Simulation summary

* TiAlN2 in I41/amd, S trapped at a vacancy of N, S next to 3 Al and 3 Ti and 2 N: r2SCAN Bader charge on S -1.61 e, sulfur atomic volume V from Bader partitioning 16.7 Å³
* 2H-MoS₂ in P6₃/mmc, Nb at the Mo position, polytype 2H, measured unit-cell dimensions, charge q = -1: r2SCAN 6-atom average of the S net atomic charge (Bader) at 2.4 Å from the defect center -0.71 e, 6-atom average of the Mo net atomic charge (Bader) at 3.2 Å from the defect center 1.22 e, 3-atom average of the S net atomic charge (Bader) at 4.0 Å from the defect center -0.64 e